{"compound": "tetragonal RaCrS₂(100) surface", "space_group": "P4/nmm, #129", "system": "9.2 Å thin film", "method": "HSE", "remark": "doubtful", "electron affinity [eV]": 2.7}
{"compound": "hexagonal LiBa₂CuP₂(11-20) surface", "space_group": "P-6m2, #187", "system": "6.4 Å thin film", "method": "DFT-LDA", "electron affinity [eV]": 2.6}